crystal  space group  theory  result
AlY4Te3  Cmmm, #65  r2SCAN+rVV10  C11 106 GPa; C12 16.3 GPa; C13 67.1 GPa; C22 140 GPa; C23 20.9 GPa; C33 86.8 GPa
Bi4In3Ca  C2/m, #12  r2SCAN+rVV10  C11 56.5 GPa; C12 41.7 GPa; C13 37.6 GPa; C22 53.8 GPa; C23 43.7 GPa; C33 57.4 GPa
In5Cu2Ca  Immm, #71  r²SCAN  C44 31.4 GPa; C55 22.4 GPa; C66 31.2 GPa
InIr2Y2  Immm, #71  r²SCAN  C11 194 GPa; C12 110 GPa; C13 88.4 GPa; C22 231 GPa; C23 64.5 GPa; C33 157 GPa
Ti7Br16  P21/c  r2SCAN+U+rVV10  C11 39.6 GPa; C12 14.1 GPa; C13 9.0 GPa; C22 33.7 GPa; C23 14.3 GPa; C33 34.7 GPa
RhRuMgSb  F-43m, #216  r²SCAN  C11 269 GPa; C12 129 GPa; C44 96.3 GPa
Cu2IrZr  I4/mmm, #139  r²SCAN  C11 274 GPa; C12 175 GPa; C13 145 GPa; C33 218 GPa; C44 98.8 GPa; C66 34.1 GPa
AlZnAg2  Pmm2, #25  r²SCAN  C11 109 GPa; C12 98.2 GPa; C13 77.8 GPa; C22 106 GPa; C23 95.6 GPa; C33 165 GPa
SnRb2I6  Fm-3m, #225  r2SCAN+rVV10  C11 19.9 GPa; C12 11.9 GPa; C44 10.1 GPa
ZnY4PSe2  P2/m, #10  r²SCAN  C11 118 GPa; C12 40.3 GPa; C13 57.8 GPa; C22 135 GPa; C23 54.8 GPa; C33 112 GPa
Mo4Pr2O15  P-1, #2  r²SCAN  C24 2.3 GPa; C25 3.4 GPa; C26 -4.6 GPa; C34 4.9 GPa; C35 -0.7 GPa; C36 -4.5 GPa
CoZr2P  P21/m, #11  r²SCAN  C11 287 GPa; C12 104 GPa; C13 85.6 GPa; C22 242 GPa; C23 107 GPa; C33 228 GPa
SnFr2I6  Fm-3m, #225  r2SCAN+rVV10  C11 19.6 GPa; C12 10.8 GPa; C44 10.1 GPa
Sc2YSb3  I4/mmm, #139  r2SCAN+rVV10  C11 120 GPa; C12 63.8 GPa; C13 22.4 GPa; C33 165 GPa; C44 27.7 GPa; C66 70.5 GPa
Ga4Sr3Si2  C2/m, #12  r²SCAN  C11 97.1 GPa; C12 23.8 GPa; C13 27.9 GPa; C22 143 GPa; C23 28.3 GPa; C33 113 GPa
SrNi2Al  R-3m  r²SCAN  C11 155 GPa; C12 72.7 GPa; C13 23.5 GPa; C33 110 GPa; C44 17.0 GPa; C14 0.5 GPa
Sc3PtGaAl2Ge2  Amm2  r²SCAN  C44 43.2 GPa; C55 87.4 GPa; C66 92.3 GPa
LaBi3Ni4O12  P1  r2SCAN+U  C24 7.7 GPa; C25 6.4 GPa; C26 6.4 GPa; C34 7.2 GPa; C35 11.4 GPa; C36 15.3 GPa
AlCuZr4  P4/mcc, #124  r²SCAN  C11 139 GPa; C12 100 GPa; C13 93.8 GPa; C33 108 GPa; C44 31.3 GPa; C66 16.3 GPa
Hf2Ti4TaNb2  P-1  r²SCAN  C24 -3.5 GPa; C25 -23.1 GPa; C26 3.7 GPa; C34 7.8 GPa; C35 2.5 GPa; C36 -5.6 GPa
ZnPd4Ca2Si3  P-4m2, #115  r²SCAN  C11 158 GPa; C12 65.7 GPa; C13 105 GPa; C33 143 GPa; C44 36.8 GPa; C66 20.0 GPa
Sc5CS4  I4/m, #87  r²SCAN  C11 207 GPa; C12 56.5 GPa; C13 41.2 GPa; C33 260 GPa; C44 63.6 GPa; C66 67.4 GPa
MoP4  C2/c  r²SCAN  C46 -5.3 GPa
C10H18Cu3N4O16P4  P-1  r2SCAN+rVV10  C11 48.6 GPa; C12 34.9 GPa; C13 38.0 GPa; C22 121 GPa; C23 40.4 GPa; C33 103 GPa